Computed values

Task: estimate the DFT-PBEsol result for Ru3Ir (Pmm2) (on the lattice of Ru3Ni).
Answer: total EPC strength λ 0.356 and mean free path le of conduction electrons at 300 K 10.31 nm

Task: estimate the DFT-r2SCAN result for HfPt3 (Pm-3m) (on the lattice of TiPt3).
Answer: total EPC strength λ 0.027 and mean free path le of conduction electrons at 300 K 147.7 nm